Computed values

compound, symmetry, case, functional, result
Rb₂S₃ (rubidium trisulfide), "Cmc2₁, No. 36", -1% biaxial strain in the (100) plane, PBE, longest distance from Rb to its first shell of neighbours 3.804 Å; strain normal to the (100) plane 0.706 %
Rb₂K₃Cl₅, "C2/m, No. 12", +2% biaxial strain in the (001) plane, PBEsol, longest distance from Rb to its first shell of neighbours 3.394 Å; strain normal to the (001) plane -1.609 %
CsRbSiBrI₅, "Imm2, No. 44", -, r2SCAN, longest distance from Rb to its first shell of neighbours 4.076 Å
Cs₃RbF₄, "Cmmm, No. 65", -1.5% uniaxial strain along [100], PBE, longest distance from Rb to its first shell of neighbours 2.959 Å; mean transverse strain 0.466 %
Rb2Cr2O7, C2/c, -3% uniaxial strain along [010], LDA, longest distance from Rb to its first shell of neighbours 2.927 Å; mean transverse strain 0.293 %
KRbY₂Cd₂As₄, "Cm, No. 8", +1.5% biaxial strain in the (001) plane, PBEsol, longest distance from Rb to its first shell of neighbours 4.277 Å; strain normal to the (001) plane -1.156 %
Cs3RbCl4, Cmmm, +2% biaxial strain in the (001) plane, PBE, longest distance from Rb to its first shell of neighbours 3.587 Å; strain normal to the (001) plane -0.543 %
RbAuSe, "Cmcm, No. 63", -, PBEsol, longest distance from Rb to its first shell of neighbours 4.076 Å
Rb₂MoO₄ (rubidium molybdate), "C2/m, No. 12", +2.25% uniaxial strain along [100], PBEsol, longest distance from Rb to its first shell of neighbours 3.258 Å; mean transverse strain -0.658 %
RbNaLi₂Cl₆, "Pmm2, No. 25", -, PBEsol, longest distance from Rb to its first shell of neighbours 3.603 Å
RbYAl8, C2/m, +0.5% biaxial strain in the (010) plane, LDA, longest distance from Rb to its first shell of neighbours 4.331 Å; strain normal to the (010) plane -0.434 %
Rb₂NiTe₂, "Immm, No. 71", -2% uniaxial strain along [010], PBE, longest distance from Rb to its first shell of neighbours 4.604 Å; mean transverse strain 0.441 %
Rb₂SrSnIBr₅, "Pmmm, No. 47", at 2 GPa, PBEsol, longest distance from Rb to its first shell of neighbours 4.207 Å; change in volume -8.213 %
RbOH (rubidium hydroxide), "Cmcm, No. 63", -1% biaxial strain in the (001) plane, PBE, longest distance from Rb to its first shell of neighbours 3.235 Å; strain normal to the (001) plane 0.481 %
stage-1 rubidium graphite, -, -2.25% uniaxial strain along [010], r2SCAN, longest distance from Rb to its first shell of neighbours 3.192 Å; mean transverse strain 0.287 %
RbNaH₂O₂, "Pm, No. 6", -2% uniaxial strain along [001], PBEsol, longest distance from Rb to its first shell of neighbours 3.400 Å; mean transverse strain 0.200 %